Simulation summary

formula	space group	system	functional	remark	result
Au2Zn2In	P4/mbm	-	rev-vdW-DF2	doubtful: it includes the strain energy of another functional's geometry	energy of formation -0.2 eV per atom
Ba2IrCu	R3m	neutral V_Ir, 28-atom cell, from the pure elements	HSE	doubtful: it includes the strain energy of another functional's geometry	defect formation energy 0.5 eV
Cd2HgTe3	Imm2	-	Stillinger-Weber (force field)	-	volume 34 Å³ per atom
Ba8IrO2	P-1	-	r²SCAN	-	lattice constant a 7.316 Å; lattice constant b 8.905 Å; lattice constant c 8.906 Å
Pb5SnS4Se2	Pm	neutral V_Pb (site 1 of 5), 24-atom cell	HSE	-	calculated widest gap near the Fermi level 0.425 eV; calculated gap between filled and empty levels 0.000 eV
Ti2WCo3AlGe2	Pm	-	r²SCAN	-	density of states within about 0.4 eV of the Fermi level 0.650 states/eV per atom; spin polarisation near the Fermi level -7.42 %; largest spin moment on one atom 1.074 μB
Al2NP	R3m	(11-20) face, 3.5 Å film	GGA-PBEsol	-	calculated band gap 2.7 eV
Pb6CdSnS8	P2/m	neutral Sn-on-S antisite (next to 1 Cd and 5 Pb), 32-atom cell, from the pure elements	LDA	doubtful: it includes the strain energy of another functional's geometry	defect formation energy 2.6 eV
RhCu5	Cmmm	-	PET-MAD-S 1.6 (machine-learned potential)	-	bulk modulus 149 GPa
PtTa2Te6	C2/m	-	LDA	doubtful: it includes the strain energy of another functional's geometry	energy of formation -0.3 eV per atom
TaMoAs2	P-3m1	(10-10) face, 5.7 Å film	MS-PBEl	-	calculated band gap 0.0 eV
La4CuZn	P4/mmm	(110) face, 10.5 Å film	r2SCAN+SOC	-	density of states within about 0.2 eV of the Fermi level 1.182 states/eV per atom
FeCo5Al4	P4/mmm	-	PET-OMat-S (machine-learned potential)	-	lowest optical phonon at the zone centre (negative if imaginary) 100.5 cm⁻¹
Na6OTe2	P-3m1	neutral V_Na, 27-atom cell, from the pure elements	r²SCAN	-	defect formation energy 2.5 eV
W2Mo3S9Se	Cm	-	PET-OMat-S+D3(BJ) (machine-learned potential)	-	energy of formation -1.0 eV per atom
TaPt3S4Se4	P3m1	-	r2SCAN+SOC	-	density of states within about 0.4 eV of the Fermi level 0.200 states/eV per atom
Hf5Co2Sb	Fmmm	neutral V_Sb, 32-atom cell, from the pure elements	r²SCAN	-	defect formation energy 4.1 eV
PdSO4	C2/c	substitutional vanadium impurity at the sulfur site, 1 in 8	GGA-PBEsol	-	net spin moment of the cell 0.964 μB; largest spin moment on one atom 0.105 μB
MgScPd4Ga2	R-3m	-	r²SCAN	-	density of states within about 0.4 eV of the Fermi level 0.421 states/eV per atom
Ra2MgSb2	Ibam	Cs_Ra, 1 in 12	r²SCAN	-	lattice constant a 7.661 Å; lattice constant b 14.83 Å; lattice constant c 7.188 Å; mean distance from the doped site to its 8 nearest neighbours 3.851 Å; change in volume per atom 0.633 %
ScMn6Ge6	P6/mmm	As substituting for Ge (site 3 of 3), 1 in 18	GGA-PBEsol	-	substitution energy -0.2 eV
Hf2Au8Zn	Immm	(010) face, 9.8 Å film	r²SCAN	doubtful: the cells may differ in a second way, such as a distortion that only some of them made, so their differences needn't come from the stated change	surface energy 1.2 J/m²
Ta2Mo5	R-3m	neutral V_Mo (next to 10 Mo and 4 Ta), 28-atom cell, Ta-rich	GGA-PBEsol	-	defect formation energy 3.5 eV
BiNbO4	P-1	Sc substituting for Nb (site 1 of 2), 1 in 4	BEEF-vdW	doubtful: it includes the strain energy of another functional's geometry	substitution energy 1.7 eV